Computed values

compound & space group & case & theory & remark & result \\
\hline
InSbSe & Pm & hole carriers & r2SCAN + spin-orbit coupling & The undoped crystal's own electrons and holes change the coefficient by 10 μV/K or more up to 10¹⁸ per cm³ at 900 K, and the second set's often at heavier doping and lower temperature too. Those values hang on the gap, and on giving electrons and holes the same relaxation time. r2SCAN usually makes a gap too narrow. HSE06 gives these bands a gap of 1.30 eV & absolute Seebeck coefficient S(T = 300 K) at doping level N = 1e+18 cm⁻³ 483 μV K⁻¹; absolute Seebeck coefficient S(T = 300 K) at doping level N = 1e+19 cm⁻³ 287 μV K⁻¹; absolute Seebeck coefficient S(T = 300 K) at doping level N = 1e+20 cm⁻³ 111 μV K⁻¹; absolute Seebeck coefficient S(T = 300 K) at doping level N = 1e+21 cm⁻³ 25 μV K⁻¹ \\
RbCu3S2 & C2/m & hole carriers & HSE06 + spin-orbit coupling & - & absolute Seebeck coefficient S(T = 300 K) at doping level N = 1e+18 cm⁻³ 606 μV K⁻¹; absolute Seebeck coefficient S(T = 300 K) at doping level N = 1e+19 cm⁻³ 408 μV K⁻¹; absolute Seebeck coefficient S(T = 300 K) at doping level N = 1e+20 cm⁻³ 214 μV K⁻¹; absolute Seebeck coefficient S(T = 300 K) at doping level N = 1e+21 cm⁻³ 37 μV K⁻¹ \\
ortho-II Ba4Y2Cu6O13 & - & - & r2SCAN meta-GGA & - & thermal expansion coefficient along the a axis at room temperature 6.0 ×10⁻⁶ K⁻¹; linear thermal expansion coefficient αb at room temperature 11.2 ×10⁻⁶ K⁻¹; coefficient of thermal expansion (CTE) in the c direction at room temperature 26.0 ×10⁻⁶ K⁻¹ \\
Be2GeSiN4 & I-4 & electron carriers & HSE06 + spin-orbit coupling & - & absolute Seebeck coefficient S(T = 300 K) at doping level N = 1e+18 cm⁻³ -432 μV K⁻¹; absolute Seebeck coefficient S(T = 300 K) at doping level N = 1e+19 cm⁻³ -242 μV K⁻¹; absolute Seebeck coefficient S(T = 300 K) at doping level N = 1e+20 cm⁻³ -95 μV K⁻¹; absolute Seebeck coefficient S(T = 300 K) at doping level N = 1e+21 cm⁻³ -25 μV K⁻¹ \\
Bi2O2Te & I4/mmm & - & r2SCAN meta-GGA & - & rms thermal displacement of Bi atoms parallel to c at 298 K 0.100 angstrom; Bi RMS displacement ⊥ c at 298 K 0.109 angstrom; rms thermal displacement of O atoms parallel to c at 298 K 0.096 angstrom; O RMS displacement ⊥ c at 298 K 0.087 angstrom; rms thermal displacement of Te atoms parallel to c at 298 K 0.131 angstrom; Te RMS displacement ⊥ c at 298 K 0.106 angstrom \\
NH4AgMoS4 & I-4 & holes & HSE06 + spin-orbit coupling & - & absolute Seebeck coefficient S(T = 900 K) at doping level N = 1e+18 cm⁻³ 801 μV K⁻¹; absolute Seebeck coefficient S(T = 900 K) at doping level N = 1e+19 cm⁻³ 603 μV K⁻¹; absolute Seebeck coefficient S(T = 900 K) at doping level N = 1e+20 cm⁻³ 405 μV K⁻¹; absolute Seebeck coefficient S(T = 900 K) at doping level N = 1e+21 cm⁻³ 207 μV K⁻¹ \\
BaB4Se7 & Pmn21 & calculated at 600 K & r2SCAN meta-GGA & - & median mean free path (MFP) of heat-conducting phonons 14 nm; median vg of heat-carrying phonons 2.2 km/s; median τ of heat-carrying phonons 5.5 ps \\
Ba4Ta2O9 & P63/m & electron carriers & HSE06 + spin-orbit coupling & - & maximum PF/τ at room temperature 15 ×10¹⁰ W/(m K² s); maximum PF/τ at 600 K 27 ×10¹⁰ W/(m K² s); maximum PF/τ at 900 K 33 ×10¹⁰ W/(m K² s) \\
CoPO4 & Pnma & at 300 K & r2SCAN+U & - & a-axis κph within one 100 nm crystallite 4.5 W/mK; phonon thermal conductivity in the b direction inside one 100 nm grain 4.5 W/mK; intragranular κ_lat along the c axis (grain size 100 nm) 4.7 W/mK \\
Ag2AlBS4 & I-4 & electron carriers & HSE06 + spin-orbit coupling & - & maximum power factor divided by relaxation time at room temperature with a Seebeck coefficient magnitude of at least 100 μV/K 2.5 ×10¹⁰ W/(m K² s); maximum power factor divided by relaxation time at 600 K with a Seebeck coefficient magnitude of at least 100 μV/K 12 ×10¹⁰ W/(m K² s); maximum power factor divided by relaxation time at 900 K with a Seebeck coefficient magnitude of at least 100 μV/K 35 ×10¹⁰ W/(m K² s) \\
PdAu2F8 & P21/c & calculated at 600 K & r2SCAN meta-GGA & - & a-axis κph within one 100 nm crystallite 0.49 W/mK; phonon thermal conductivity in the b direction inside one 100 nm grain 1.2 W/mK; intragranular κ_lat along the c axis (grain size 100 nm) 0.97 W/mK \\
FeC4O4·2H2O & R-3 & - & r2SCAN+U+rVV10 & - & centroid of the Fe-projected phonon DOS 201 1/cm; centroid of the H-projected phonon DOS 1676 1/cm; centroid of the C-projected phonon DOS 910 1/cm; centroid of the O-projected phonon DOS 460 1/cm \\